Computed values

Calculations on an Au dopant on a Mo site (Au_Mo) in 2H-molybdenum ditelluride in P6₃/mmc with r²SCAN+rVV10 (remark: this charge state isn't settled) yield a Bader charge of the Au atom in charge state +2 of -0.37 e and a Bader charge of the Au atom in charge state -2 of -0.38 e.
Calculations on Au at an interstitial site (Auᵢ) in B-niobium(V) oxide in C2/c with DFT (r2SCAN) yield a Bader charge of the Au atom in charge state +5 of 1.73 e, a Bader charge of the Au atom in charge state +3 of 1.21 e and a Bader charge of the Au atom in charge state +1 of 0.55 e.
With DFT (r2SCAN), we obtain for Au on La's site in rhombohedral LaAlO3 in R-3c a Bader charge of the Au atom in charge state 0 of 1.12 e, a Bader charge of the Au atom in charge state -2 of 0.52 e, a Bader charge of the Au atom in charge state -3 of -0.04 e and a Bader charge of the Au atom in charge state -4 of -0.58 e.
Calculations on an Au dopant on a Sc site (Au_Sc) in monoclinic ordered Sc₀.₁₂₅Al₀.₈₇₅N in Cm (an ordered alloy) with DFT (r2SCAN) yield a Bader charge of the Au atom in charge state +2 of 0.80 e, a Bader charge of the Au atom in charge state +1 of 0.66 e, a Bader charge of the Au atom in charge state 0 of 0.50 e, a Bader charge of the Au atom in charge state -1 of 0.27 e and a Bader charge of the Au atom in charge state -2 of -0.01 e.